First-principles data

Crystal, Case, Method, Remark, "Lower bound on log10 of the ratio of uptake rates, W(110) to Si3N4, at 150 °C", "Lower bound on log10 of the ratio of uptake rates, W(110) to Si3N4, at 250 °C", "Lower bound on log10 of the ratio of uptake rates, W(110) to Si3N4, at 350 °C", "Maximum log10 ratio of uptake rates, W(110) over Si3N4, at 150 °C (upper bound)", "Maximum log10 ratio of uptake rates, W(110) over Si3N4, at 250 °C (upper bound)", "Maximum log10 ratio of uptake rates, W(110) over Si3N4, at 350 °C (upper bound)"
W(110) (bare) against a-Si3N4 terminated by NH2 at 4.3 per nm² and NH at 4.3 per nm², "initial uptake of bis(cyclopentadienyl)dimethylhafnium after the inhibitor aniline (100 Pa; a layer with a one-molecule gap in each cell wherever it stays), p_precursor = 10 Pa", transition-state theory on rev-vdW-DF2//r²SCAN+rVV10 (no better than guessing on published processes), "this method missed its lab check on sticking probabilities; first steps on ideal surfaces, not a film's selectivity; one patch of a glass that a learned potential made; the limits are for a further step that takes 1 s or no time; the slab has a lower form; this approach missed its lab check on selectivity; uptake on W(110) is rough", 2.1, -0.9, -2.9, 9.5, 9.0, 8.7